Computed values

formula, system, theory, remark, "O K-edge NEXAFS centroid position (528 to 548 eV, broadened by 1 eV, energy axis calibrated on the experimental ZnO peak, mean of the 4 absorbing sites with a first coordination shell of 2 In) [eV]", "centre of gravity of the oxygen K-edge absorption spectrum in the range 528–548 eV (broadened by 1 eV, calibrated to the experimental ZnO peak), mean for the 4 sites with 2 In and 1 Ga nearest neighbours [eV]", "centre of gravity of the oxygen K-edge absorption spectrum in the range 528–548 eV (broadened by 1 eV, calibrated to the experimental ZnO peak), mean for the 6 sites with 2 In and 1 Zn nearest neighbours [eV]", "O K-edge NEXAFS centroid position (528 to 548 eV, broadened by 1 eV, energy axis calibrated on the experimental ZnO peak, mean of the 11 absorbing sites with a first coordination shell of 3 In) [eV]", O K-edge XAS onset shift vs. the same atom without the defect (mean of 30 sites) [eV], "edge-onset shift ΔE in the O K-edge absorption spectrum versus the same atom in the defect-free host, lowest of 30 sites [eV]"
a-In–Ga–Zn–O with cation ratio In:Ga:Zn = 4:1:1, hydroxyl's O at interstitial H (charge +1), LAK with a full core hole on r2SCAN geometries, such values missed their lab check; a learned potential made the glass; some sites aren't minima in HSE06; some sites include a lasting rearrangement of the glass, 539.25, 539.48, 539.31, 539.18, 1.96, 1.15